Calculated properties

Compound & Symmetry & Theory & Remark & ΔEf [eV per atom] \\
\hline
Zn₃Hg₂Se₂Te₃ & R3m & r2SCAN+D4 & - & -0.4 \\
CdGe₂O₂Br₂ & C2/m & LDA & - & -1.2 \\
LaAuS2 & C2/m & MACE-MPA-0 (machine-learned potential) & - & -1.4 \\
AlLaF₆ & Fm3̄m & RPA@r2SCAN & - & -4.0 \\
Fr2Na6Te3Se & Fmm2 & SCAN & doubtful: it includes the strain energy of another functional's geometry & -1.0 \\
CdZn₃SSe₂Te & Cm & PBEsol & - & -0.6 \\
InAu₂Sr & R3̄m & LDA & - & -0.6 \\
TaNb2IrNi2 & I4/mmm & r2SCAN & - & -0.3 \\
Al₅PtCo₄ & P4/mmm & HSE06 & - & -0.6 \\
LuFClI & R3m & SG4 & doubtful: it includes the strain energy of another functional's geometry & -2.5 \\
Nb₄Ta₃Sc & P4/mmm & WC & doubtful: it includes the strain energy of another functional's geometry & 0.1 \\
Al₅PSb₄ & I4̄ & PBEsol & - & -0.2 \\